Formula & Symmetry & Theory & Remark & Result \\
\hline
Ca₂Ag₄InSn₃ & P4̄m2 & r²SCAN & - & size of the In NMR quadrupolar coupling C_Q 103 MHz; highest In NQR frequency 17.1 MHz \\
Cs₆CaCl₈ & R3̄ & r2SCAN+rVV10 & - & electron effective mass m* 0.52 m₀ \\
Cs₅NpS₆ & C2/m & r2SCAN+rVV10 & - & effective mass of holes in a direction inclined at 7° to [101̄] 2.6 m₀; effective mass of holes in a direction inclined at 4° to [101] 5.0 m₀; hole mass along the b-axis 8.0 m₀ \\
Y₂ZrP₃ & I4/mmm & r²SCAN & metallic, and in good metals electrons carry most of the heat & bulk/shear modulus ratio 1.43; v_l 6.56 km/s; shear sound velocity 3.94 km/s; average acoustic velocity 4.36 km/s; Debye temperature (Θ_D) 469 K; minimum phonon thermal conductivity 1.0 W/m-K \\
Hg₂SbF₅ & P1 & HSE & - & computed minimum vertical gap between the valence and conduction bands 3.15 eV; computed band gap with SOC 3.14 eV; computed minimum vertical band gap in the presence of SOC 3.19 eV \\
YRh₂Au & P4/mmm & r²SCAN & - & enthalpy of formation -0.60 eV per atom \\
La₂Cu₄GaSi₃ & P4̄m2 & r²SCAN & - & unscreened free-electron (Drude) plasma energy 4.80 eV; smallest eigenvalue of the unscreened plasma frequency tensor 3.79 eV; lowest-energy plasmon 14.51 eV; solar absorptance of an opaque sample 44 %; daylight transmission at 10 nm thickness 28 %; hyperbolic window width 0.00 eV \\
Ag₃SF₆ & Cmc2₁ & r2SCAN+rVV10 & - & V/N 14.4 Å³ per atom \\